[r2SCAN+SOC] monoclinic Ag7AuCuSn2 (space group Cm) (remark: doubtful: it includes the strain energy of another functional's geometry): enthalpy of mixing ΔH_mix from the C2/m end members Au8CuSn2 and Ag8CuSn2 = -8.150 meV atom⁻¹